First-principles data

[LAK on r2SCAN geometries] amorphous In-Zn-O with In:Zn = 2:1, O atom (bonded to 3 In and 1 Zn at 1.97 to 2.28 Å), defect-free quenched configuration #8 (remark: such values missed their lab check; a learned potential made the glass): quadrupole coupling C_Q of ¹⁷O = -1.98 MHz
[DFT-HSE06] a regular Si-Si bond with added 2 H near the interface of Si4O5N2 on Si(001), 0.1 Å into the amorphous Si4O5N2 from interface 2 (remark: one site in one model; a lower state of another sort isn't counted; not checked against measurements): binding energy (positive if bound) relative to 2 separate atoms of interstitial H 5.5 Å into the Si (Fermi level at the VBM of Si) = 0.81 eV, binding energy (positive if bound) relative to 2 separate atoms of interstitial H 5.5 Å into the Si (Fermi level at mid-gap of Si) = 1.94 eV, binding energy (positive if bound) relative to 2 separate atoms of interstitial H 5.5 Å into the Si (Fermi level at the CBM of Si) = 1.89 eV